Simulation summary

Within DFT-PBEsol, the band of the antisymmetric deformation of CH3 bonded to N (4 modes per cell) at the reacting site after the step SiMe3(NMe2) → SiMe3* + NMe2* on fully dehydroxylated α-quartz SiO<sub>2</sub>(0001) (siloxane-terminated) (cell area 1.4 nm²) (remark: such values missed their lab check in r2SCAN+rVV10; the product may have lower forms) is found to have a harmonic wavenumber (intensity-weighted mean) of 1425 cm-1.